DD-RSH-CAM gives a N substitutional on Te (N_Te) in tetragonal MgHg₂CdTe₄ (space group I4̄2m, tetragonal) a (+/−) defect level above the top of the valence band of 0.31 eV and a (+/−) defect level below the bottom of the conduction band of 1.11 eV.
r2SCAN with HSE06 band edges predicts that interstitial In (Inᵢ) in rhombohedral In₃GaO₆ (space group R3̄, rhombohedral) (remark: further charges may be stable) has a (3+/2+) defect level above the top of the valence band of 2.79 eV, a (3+/2+) defect level below the bottom of the conduction band of 0.21 eV, a (2+/+) defect level above the top of the valence band of 2.90 eV, a (2+/+) defect level below the bottom of the conduction band of 0.09 eV, a (+/0) defect level above the top of the valence band of 2.97 eV and a (+/0) defect level below the bottom of the conduction band of 0.02 eV.
HSE06 gives the (101̄16) rhombohedral Cd₄TeSe₃ surface (space group R3m, rhombohedral) (outermost layer Cd₄TeSe₃, subsurface Cd₄TeSe₃, from the bulk band edges) an ionization potential of 5.61 eV.
r2SCAN predicts that the Al-Ca pair (Al_Zr–Ca_Zr) in baddeleyite (zirconia) has a ΔE relative to the closest pair (lowest found, q = -3, d = 4.56 Å) of 0.24 eV.
r2SCAN+rVV10 with HSE06 band edges gives the Cd vacancy (V_Cd) in orthorhombic CdSnAsP (space group I2₁2₁2₁, orthorhombic) (remark: further charges may be stable) a (0/2−) defect level above the top of the valence band of 0.33 eV and a (0/2−) defect level below the bottom of the conduction band of 0.41 eV.
r2SCAN gives the (010) orthorhombic CeAu₄Si₂ surface (space group Cmmm, orthorhombic) (outermost layer 2 Au, subsurface Si) a surface relaxation Δz of the outer Au atoms (relative to the slab center, outward positive) of -0.11 Å.
r2SCAN predicts that the (101̄0) hexagonal UCoGa surface (space group P6̄2m, hexagonal) (outermost layer Ga, subsurface Co) has a work function of 4.31 eV.
r2SCAN predicts that a dilute Nb solute in W3Fe3N (space group Fd-3m) (remark: it replaces W; with a chemical potential of 0.0 eV for the replaced atom) has a dissolution energy from the elemental solute of -0.99 eV.